When Ta6NbW3 (P21/m) is calculated with r2SCAN meta-GGA, the magnetic moment is 0.00 μB/atom.
We ran the study of doping limits (r2SCAN, against HSE06's band edges) on SrW2O6 (C2/m) and found that its n-type doping limit below the conduction-band bottom is -0.13 eV and its p-type doping limit above the valence-band top is 1.03 eV.
When Ni6Zn2B (Fm-3m) is calculated with r2SCAN+rVV10, the formation energy is -0.20 eV/atom.
We ran OFR2 on MnRu3 (P63/mmc) and found that its volume is 12.9 Å³/atom.
We ran r2SCAN+U on B-phase VO2 and found that its largest atomic moment is 1.05 μB, its magnetisation is 0.34 T, its size of the spin polarisation at Fermi level is 100 % and its lead of parallel spins over the best other order is 7 meV per magnetic atom.
When Ti7SiN8 (Fm-3m) is calculated with DFT (PBEsol), the bulk modulus is 292 GPa.
When In31VTe16S32 (Cm) is calculated with r2SCAN+rVV10, the shear modulus is 13 GPa and the Young's modulus is 32 GPa.
We ran r2SCAN+rVV10 on Ga3Se2S2 (C2/m) and found that its formation energy is -0.56 eV/atom.
When a (001) slab of La3NiPt (P21/m) (spin polarisation off) is calculated with r2SCAN meta-GGA, the surface energy is 0.79 J/m2.
We ran r2SCAN meta-GGA on a (321) slab of Fe7Co (Im-3m) and found that its surface energy is 2.70 J/m2.
We ran r2SCAN meta-GGA on a (012) slab of Fe13Ge2 (P-1) and found that its surface energy is 2.20 J/m2.
When BaGeO3 (P212121) is calculated with HSE06 hybrid DFT, the magnetic moment is 0.00 μB/atom.